First-principles data

## As dangling bond (backed by two Ga and one As) near the interface of Al2O3 on As-terminated GaAs(001), in GaAs, 1.2 Å from the lower As-terminated GaAs(001)/Al₂O₃ interface (no. 2)
HISS results
remark: one site in one model; shallow levels aren't counted
lowest-energy charge state over the entire GaAs bandgap: -1 e